{"formula": "In-Ga-Zn oxide (amorphous, 1:1:4 metal atomic ratio)", "case": "O atom (neighbours Zn at 2.02 Å (which has 3 O), In at 2.05 Å (4 O), In at 2.07 Å (5 O); 2.37 Å from the defect) at an O vacancy holding two H (charge +1; as two H on metals; the missing O was bonded to 1 In and 3 Zn; nearest metals Zn at 1.8 Å, Zn at 1.9 Å, Zn at 2.1 Å, In at 2.6 Å and Ga at 3.2 Å)", "xc": "r2SCAN", "remark": "a learned potential made the glass; this form is never the stable one in HSE06", "¹⁷O isotropic hfcc [MHz]": -46.8, "¹⁷O HFC tensor principal value of least magnitude [MHz]": -30.5, "principal value of A(¹⁷O) with the second-largest magnitude [MHz]": -30.7, "principal ¹⁷O hyperfine coupling constant of largest magnitude [MHz]": -79.2}
{"formula": "In-Ga-Zn oxide (amorphous, 1:3:6 metal atomic ratio)", "case": "O atom (neighbours Ga at 1.85 Å (which has 4 O), Zn at 1.93 Å (4 O), Zn at 1.98 Å (4 O); H at 2.18 Å; 2.18 Å from the defect) at interstitial H (charge 0; as H on metal; nearest metals Zn at 1.8 Å, Zn at 1.8 Å, Ga at 2.9 Å, Ga at 2.9 Å and Zn at 3.2 Å)", "xc": "r2SCAN", "remark": "a learned potential made the glass; the structure isn't a minimum in HSE06; this form is never the stable one in HSE06", "¹⁷O isotropic hfcc [MHz]": -52.0, "¹⁷O HFC tensor principal value of least magnitude [MHz]": -17.0, "principal value of A(¹⁷O) with the second-largest magnitude [MHz]": -17.0, "principal ¹⁷O hyperfine coupling constant of largest magnitude [MHz]": -121}